Within DFT (r2SCAN), rhombohedral DyZrN2 in R-3m (remark: 4f moments left out) is found to have a net spin moment of 0.00 μB per atom.